Within DFT (r2SCAN), InCsBr₃ in No. 2 (remark: doubtful) is found to have a hole mass (harmonic mean over directions) of 2.015 m_e.
Within DFT (PBEsol), InSeO3F in P-1 is found to have a hole mass (harmonic mean over directions) of 1.797 m_e, a shear modulus (Hill average) of 24.84 GPa, a Young's modulus (Hill average) of 63.06 GPa, a Poisson's ratio (Hill average) of 0.269 and a longitudinal speed of sound in a polycrystal of 3.917 km/s.
An isolated sheet of CoI₃ in No. 148 (3 layers thick) was studied in TM, where its hole mass (harmonic mean over directions) equals 0.754 m_e.
Within DFT (r2SCAN), Ge4N4SO in Cm is found to have a hole mass (harmonic mean over directions) of 2.084 m_e and an energy of mixing from Ge2N2O and Ge2N2S in the Cmc21 structure of 3.078 meV/atom.
Mo2S3Te in Pmc21 was studied in r2SCAN+rVV10, where its hole mass (harmonic mean over directions) equals 0.980 m_e.
Ti₂MgCaO₆ in No. 31 was studied in DFT (PBEsol), where its hole mass (harmonic mean over directions) equals 0.816 m_e.
Within TASK, Na₂TeI₆ in No. 148 (remark: doubtful) is found to have a hole mass (harmonic mean over directions) of 2.357 m_e.
Fr3K2AgSbP in R3m was studied in TASK (remark: doubtful), where its hole mass (harmonic mean over directions) equals 1.631 m_e.
Within hybrid DFT (HSE06), Cu₂SiSe₃ in No. 36 is found to have a hole mass (harmonic mean over directions) of 0.633 m_e.
Within DFT (PBEsol), InCdPSe in No. 160 is found to have a hole mass (harmonic mean over directions) of 0.113 m_e, a shear modulus (Hill average) of 23.25 GPa, a Young's modulus (Hill average) of 61.64 GPa, an elastic constant C11 of 95.27 GPa and an elastic constant C12 of 42.03 GPa.
SrV2O6 in C2/m was studied in DFT (PBEsol), where its hole mass (harmonic mean over directions) equals 1.494 m_e, its shear modulus (Hill average) equals 46.17 GPa, its Young's modulus (Hill average) equals 115.9 GPa, its transverse speed of sound in a polycrystal equals 3.359 km/s and its elastic Debye temperature equals 474.0 K.
Within MGGAC, Ir2BiAsS2 in P21 is found to have a hole mass (harmonic mean over directions) of 0.499 m_e.